Calculated properties

We ran DFT-HSE06 on the point defect Pt_i in α-quartz silica (charge -1, spin 1/2, about C1 symmetry, nucleus: O with 2 Si at 1.61 Å, 2.81 Å from the atom with the most spin) (remark: this charge is never the stable one) and found that its Fermi contact hyperfine coupling a_iso of ¹⁷O is -9.19 MHz, its oxygen-17 anisotropic hyperfine constant b, defined by A∥ = a + 2b is -1.27 MHz, its oxygen-17 quadrupole coupling constant (QCC) is -5.80 MHz, its electric field gradient asymmetry parameter is 0.06, its integrated spin magnetization in the atom's Voronoi volume is 0.014 electrons and its spin-up minus spin-down s occupation in the atom's PAW sphere is 0.001 electrons.